At the r²SCAN+rVV10 level, SrTb$_{2}$Se$_{4}$ (space group Pnma) shows a VB1–VB2 splitting of 0.06 eV.
According to HSE06 hybrid DFT, CaAgF3 (space group Cmmm) has a computed E$_{g}$ of 3.59 eV.
At the r²SCAN+U+rVV10 level, TlMn2InBr8 (space group C2/m) shows an average spin moment per Mn atom including induced moments of 5 μ_B.
At the r2SCAN meta-GGA level, Sc$_{3}$PdGa$_{3}$Si$_{2}$ (space group P-62m) shows a real dielectric function ε$_{1}$(633 nm) of 11 and an imaginary dielectric function ε$_{2}$(633 nm) of 23.
According to r²SCAN + SOC, CuPS4 (space group C2/c) has a r2SCAN gap with SOC of 0.97 eV.
At the r2SCAN meta-GGA level, Ba$_{6}$PdAg$_{2}$Au (space group P2$_{1}$/c) shows a formation energy per atom of -0.38 eV per atom.
At the r2SCAN meta-GGA level, Sr$_{3}$Ce$_{2}$UN$_{6}$ (space group C2/m) shows a first-neighbor distance r(U–N) of 2.31 Å, a first-neighbor distance r(Ce–N) of 2.49 Å and a first-neighbor distance r(Sr–N) of 2.68 Å.
At the r2SCAN meta-GGA level, Ba$_{2}$SrHf$_{2}$O$_{7}$ (space group I4/mmm) shows an electron eff. mass (ab plane) of 0.96 mₑ and an effective mass of electrons along the crystallographic c axis of 2.8 mₑ.